{"compound": "otherwise H-terminated Si(110)", "system": "band of the Ge-Si stretch of SiH2 bonded to Cl and Ge (mixed with the motion of the slab's own bonds; one mode per cell) at the reacting site before the step SiH2Cl* → SiH* + HCl(g) (at two bonded surface atoms (Ge-SiH2Cl and Ge-H)), cell area 1.3 nm²", "method": "GGA-PBEsol", "mean bond distance of the stretching bonds [Å]": 2.390}
{"compound": "a-SiO₂ (4.1 OH/nm²)", "system": "band of the O-H stretch of weakly hydrogen-bonded OH bonded to Si (one mode per cell) at the reacting site after the step O-H* + SiMe3Cl → O-SiMe3* + HCl, cell area 1.5 nm²", "method": "rev-vdW-DF2", "remark": "one small patch, and a learned potential made the glass; the product may have lower forms", "mean bond distance of the stretching bonds [Å]": 0.973}
{"compound": "β-Si3N4(0001) with 6.0 NH2 and 6.0 NH per nm²", "system": "band of the C-O stretch of CO bonded to Mo (the higher in wavenumber of 2 such; one mode per cell) at the reacting site after the step Mo(CO)6 → Mo(CO)5* + CO, 1.5 nm² cell", "method": "rev-vdW-DF2", "remark": "the product may have lower forms", "mean bond distance of the stretching bonds [Å]": 1.161}